First-principles data

Calculations on the reaction HCOOH* → CHOH* + O* on Mo(110) precovered with 2.3 (Cp) per nm² (1.75 nm² cell) with harmonic transition-state theory on optB88-vdW//rev-vdW-DF2 (remark: the same calculation in rev-vdW-DF2 missed its lab check on clean surfaces' barriers; the barrier may be too high, as the path starts above the reactants' lowest state) yield a log10 k_fwd (s⁻¹) at 200 °C of 8.6, a log10 k_fwd (s⁻¹) at 300 °C of 9.4, a log10 k_fwd (s⁻¹) at 400 °C of 9.9 and a log10 of the backward rate constant in site⁻¹ s⁻¹ at 300 °C and unit coverages of -2.4.
Calculations on the loss of one H atom from adsorbed H₂O to the Ni(111) surface, leaving OH* and H* with harmonic transition-state theory on optB88-vdW//rev-vdW-DF2 (remark: the same calculation in rev-vdW-DF2 missed its lab check on barriers) yield a log10 k_fwd (s⁻¹) at 200 °C of 4.0, a log10 k_fwd (s⁻¹) at 300 °C of 5.4, a log10 k_fwd (s⁻¹) at 400 °C of 6.4, a log10 of the backward rate constant in site⁻¹ s⁻¹ at 300 °C and unit coverages of 2.3 and a log10 of the fraction of gas-phase collisions with the surface that lead to reaction at 300 °C of -5.7.